First-principles data

Ru2PtNi2Al5(110) surface in #123, 4.3 Å film by GGA-PBEsol (remark: doubtful) → density of states N(E) averaged over approximately EF ± 0.2 eV 0.803 states/eV per atom
ordered Al0.25In0.75Se in #1 by r²SCAN+D3(BJ) → mean atomic volume 26.5 A^3/atom
ordered Ge0.5SiSn0.5C in #8, neutral V_Ge, 36-atom cell by r²SCAN → density of states N(E) averaged over approximately EF ± 0.4 eV 0.098 states/eV per atom
BN in P-6m2, sheet, 2 layers by DFT-LDA (remark: doubtful) → conduction band minimum below the vacuum level 1.83 eV; vs experimental value: BN (cubic, F-43m): electron affinity = -0.3 eV
PtPdSi2(100) surface in #31, 5.4 Å film by r²SCAN → vacuum work function 4.75 eV
MgO in Fm-3m, (001) surface, 17.0 Å film by GGA-PBE → surface formation energy 0.89 J/m^2; vs experimental value: surface energy = 1.2 J/m² ((001) face, extrapolated to 0 K, cleavage or contact angle)
Mo3Te5Se, 2D form by HSE06@PBE (remark: doubtful) → ionization potential (IP) 5.09 eV
In2GaAl3SbAs5 in #8 by mBJ → hole conductivity effective mass (directional harmonic mean) 0.216 mₑ